{"formula": "Sr₃MnO₄", "sg": "Fmmm", "xc": "r2SCAN+U", "formation energy from the elements [eV/atom]": -2.70}
{"formula": "Cs2Fe2AuO3", "sg": "P63", "xc": "r²SCAN", "formation energy from the elements [eV/atom]": -1.25}